First-principles data

Compound  Theory  Remark  log10 of the forward rate constant in s⁻¹ at 200 °C  log10 of the forward rate constant in s⁻¹ at 300 °C  log10 of the forward rate constant in s⁻¹ at 400 °C  log10 of the reverse rate coefficient in s⁻¹ per surface site at 300 °C, for unit coverages of the reacting species
breakdown of SiF(CH3)2 already adsorbed on ruthenium (0001) into SiFCH3* and CH3*  harmonic transition-state theory on r2SCAN+rVV10//rev-vdW-DF2  the same calculation in rev-vdW-DF2 missed its lab check on barriers  10.2  10.6  10.9  5.8